compound & symmetry & case & theory & remark & lowest Γ-point phonon frequency excluding acoustic modes (imaginary reported as negative) [cm⁻¹] \\
\hline
tetragonal Cu$_{2}$AlBS$_{4}$ & I$\bar{4}$ & -0.8% biaxial strain in the (001) plane & r2SCAN meta-GGA & - & 92.78 \\
cubic TaPtCu$_{4}$ & F$\bar{4}$3m & - & r2SCAN meta-GGA & - & 100.0 \\
orthorhombic LaIBr$_{2}$ & Cmc2$_{1}$ & -1% uniaxial strain along [100] & CHGNet 0.3.0+D3(BJ) (machine-learned potential) & doubtful: it relaxed to a cell whose proportions differ from the given one's by over 8% & 31.38 \\
cubic Ir$_{2}$CuAl & Fm$\bar{3}$m & - & PET-OMat-S (machine-learned potential) & - & 120.9 \\